LaBi6SbS12 (space group P2_1/m) was studied in r2SCAN+rVV10, where its formation enthalpy equals -0.7 eV per atom.

Within hybrid DFT (HSE06), β-SiB3 is found to have a formation enthalpy of 0.0 eV per atom.

PbCd14Te16 (space group P-42m) was studied in r2SCAN+rVV10, where its formation enthalpy equals -0.5 eV per atom.

CsC8 (space group Cmmm) was studied in DFT (r2SCAN), where its formation enthalpy equals -0.1 eV per atom. In the lab, CsC8 (phase not stated) shows a formation enthalpy of -84.5 kJ/mol (from graphite and excess metal).

Within DFT (r2SCAN), CaTa2O6 (space group Pmc2_1) is found to have a formation enthalpy of -3.3 eV per atom.

Within DFT (r2SCAN), Zr6Al4N3 (space group C2/m) is found to have a formation enthalpy of -1.1 eV per atom.

Within r2SCAN+U, GdAlTiO5 (space group Pbam) is found to have a formation enthalpy of -3.5 eV per atom.

Within DFT (r2SCAN), Ca2SnSe3 (space group C2/c) is found to have a formation enthalpy of -1.7 eV per atom.

Sr3Ni4 (space group R-3m) was studied in r2SCAN+rVV10, where its formation enthalpy equals 0.0 eV per atom.

Within DFT (r2SCAN), Li5V12O30 (space group Amm2) is found to have a formation enthalpy of -2.5 eV per atom.

Ir3Si (space group I4/mcm) was studied in DFT (PBEsol), where its formation enthalpy equals -0.4 eV per atom. As measured, it has a formation enthalpy of -36.7 kcal/mol (298 K).

Within hybrid DFT (HSE06), AlSi2S (space group R-3m) is found to have a formation enthalpy of -0.5 eV per atom.

Within r2SCAN+rVV10, LiMoO2(AsO4) (space group Pna2_1) is found to have a formation enthalpy of -1.9 eV per atom.

Rb6K2Na3InAl4F24 (space group R3m) was studied in DFT (r2SCAN), where its formation enthalpy equals -3.4 eV per atom.

KMo2O4F5 (space group C2) was studied in HSE06+D3, where its formation enthalpy equals -2.3 eV per atom.

Ag3TaF8 (space group P1) was studied in r2SCAN+rVV10, where its formation enthalpy equals -2.4 eV per atom.

BaHfSi3O9 (space group P-6c2) was studied in DFT (r2SCAN), where its formation enthalpy equals -3.3 eV per atom.

Ac2TeS2 (space group P-3m1) was studied in r2SCAN+rVV10, where its formation enthalpy equals -2.4 eV per atom.

Within DFT (r2SCAN), Ni8Ru (space group I4/mmm) is found to have a formation enthalpy of 0.0 eV per atom.

Ta2V4O9 (space group P-3c1) was studied in DFT (r2SCAN), where its formation enthalpy equals -2.7 eV per atom.

Cs2AuH2 (space group P2_1/m) was studied in r2SCAN+rVV10, where its formation enthalpy equals -0.3 eV per atom.

Co4(TeO6)(TeO3) (space group P-3) was studied in r2SCAN+U+rVV10, where its formation enthalpy equals -1.2 eV per atom.

Within DFT (r2SCAN), FeNi8Ga3 (space group Immm) is found to have a formation enthalpy of -0.3 eV per atom.

Cs11La13N2Se18S5 (space group Pm) was studied in DFT (r2SCAN), where its formation enthalpy equals -2.0 eV per atom.